| Crystal | System | Theory | Remark | Quadrupole coupling C_Q of ¹⁷O [MHz] | Field-gradient asymmetry η |
|---|---|---|---|---|---|
| low-density a-InGaZnO<sub>4</sub> model with ρ = 5.24 g·cm⁻³ | O atom (neighbours Zn at 1.87 Å (which has 3 O), Zn at 1.98 Å (4 O), Zn at 2.08 Å (4 O), In at 2.20 Å (3 O); 2.55 Å from the defect) at an O vacancy (charge 0; the missing O was bonded to 3 In and 1 Zn; nearest metals In at 1.5 Å, In at 2.0 Å, Zn at 2.8 Å, In at 2.8 Å and In at 3.3 Å) | r2SCAN meta-GGA | such values missed their lab check; a learned potential made the glass | -2.24 | 0.79 |